| Compound | Space group | Case | Functional | Remark | Result |
|---|---|---|---|---|---|
| HfZrO₄ (HZO) | Pc, monoclinic | Sc–vacancy complex (ScHf–VO), O site, 2 Hf + 2 Zr neighbours at a mean 2.19 Å, net moment 1 μB at charge -2 and 0 μB at charge -3, metastable form at charge -3 | DD-r2SCAN | the pair isn't bound at some charges; such values missed their lab check | vertical photoionization energy (electron release from charge -3) 1.10 eV |
| m-hafnium oxide | - | hafnium–oxygen divacancy (VHf–VO), O site with Hf coordination number 3 and average bond distance 2.08 Å, supercell moment 2 μB for charge +2, 1 μB for charge +1 | HISS | the host also self-traps holes; such values missed their lab check | vertical photoionization energy (hole release from charge +2) 2.72 eV |
| c-indium oxide | - | N on the O site (NO), total spin moment of 1 μB in the 0 charge state and 0 μB in the -1 charge state | r²SCAN | such energies were too low in their lab check | vertical photoionization energy (electron release from charge -1) 1.13 eV |
| hexagonal lanthanum oxide | - | Ti on the La site (TiLa), total spin moment of 0 μB in the -1 charge state and 1 μB in the -2 charge state | r²SCAN | the spin is unsure; a lower electronic state was found; such energies were too low in their lab check | vertical photoionization energy (electron release from charge -2) 1.01 eV |
| wurtzite aluminum nitride | P6₃mc, hexagonal | B–vacancy complex (BAl–VN), total spin moment of 1 μB in the 0 charge state and 0 μB in the -1 charge state | HSE06 | a lower electronic state was found; such energies were too low in their lab check | vertical photoionization energy (electron release from charge -1) 2.70 eV; vertical emission energy if radiative (hole capture at charge -1) 2.89 eV |
| ZrSiO₄ (zirconium silicate) | I4₁/amd, tetragonal | P on the Si site (PSi), total magnetic moment 1 μB for q = 0 and 0 μB for q = -1, metastable configuration at q = 0 | r²SCAN | one charge is never the lowest (negative U); it has rearranged away from the named sites; a lower electronic state was found; such energies were too low in their lab check | vertical photoionization energy (electron release from charge -1) 4.09 eV; vertical emission energy if radiative (hole capture at charge -1) 1.14 eV |
| α-alumina | - | As on the Al site (AsAl), total magnetic moment 1 μB for q = -3 and 0 μB for q = -4, metastable configuration at q = -4 | HISS | one charge is never the lowest (negative U); an unsure charge correction; such values missed their lab check | vertical photoionization energy (electron release from charge -4) 3.27 eV; vertical emission energy if radiative (hole capture at charge -4) 6.17 eV |
| wurtzite gallium nitride | P6₃mc, hexagonal | Sn–H complex (Sn(Ga)–Hᵢ), total magnetic moment 0 μB for q = +2 and 1 μB for q = +1, metastable configuration at q = +2 | HISS | one charge is never the lowest (negative U); the pair isn't bound at some charges; such values missed their lab check | vertical photoionization energy (electron release from charge +1) 2.85 eV; vertical emission energy if radiative (hole capture at charge +1) 1.21 eV |
| β-Si3N4 | P63/m | Al on Si's site next to C on Si's site, net spin 1 μB at charge -2 and 0 μB at charge -3 | DD-r2SCAN | the pair isn't bound at some charges; such values missed their lab check | vertical photoionization energy (electron release from charge -3) 3.66 eV; vertical emission energy if radiative (hole capture at charge -3) 3.29 eV |
| rutile germanium dioxide | P4₂/mnm, tetragonal | vacant O site (VO), total spin moment of 0 μB in the +2 charge state and 1 μB in the +1 charge state | r²SCAN | one charge is never the lowest (negative U); such energies were too low in their lab check | vertical photoionization energy (electron release from charge +1) 2.06 eV; vertical emission energy if radiative (hole capture at charge +1) 0.45 eV |
| C-type yttrium oxide | - | Bi on the Y site (BiY), on Y bonded to 6 O at 2.28 Å on average, magnetization 1 μB per cell at charge -1 and 0 μB per cell at charge -2, not the lowest-energy form at charge -2 | HSE06 | one charge is never the lowest (negative U); such energies were too low in their lab check | vertical photoionization energy (electron release from charge -2) 2.32 eV |
| beta-gallium oxide | - | C–H complex (C(O)–Hᵢ), on O bonded to 3 Ga at 1.91 Å on average, magnetization 0 μB per cell at charge +1 and 1 μB per cell at charge 0, not the lowest-energy form at charge +1 | HSE06 | a lower electronic state was found; one charge is never the lowest (negative U); such energies were too low in their lab check | vertical photoionization energy (electron release from charge 0) 4.03 eV |